Simulation summary

low-density a-InGaZnO4 (ρ = 4.75 g/cm³), H atom (of a hydroxyl; nearest O at 0.971 and 2.58 Å; its O has Zn at 2.08 Å (which has 4 O), Zn at 2.13 Å (4 O), In at 2.17 Å (5 O)) at interstitial H (charge -1; as a hydroxyl; nearest metals Zn at 2.5 Å, In at 2.6 Å, Zn at 2.6 Å, In at 3.0 Å and Zn at 3.0 Å) by r²SCAN (remark: such values missed their lab check, which had only other elements; a learned potential made the glass; it may ionize in a larger cell; metals trap two of the electrons, and in HSE06 such forms are almost never as stable as charge +1) → ²H QCC (C_Q) 0.285 MHz, EFG asymmetry parameter η 0.04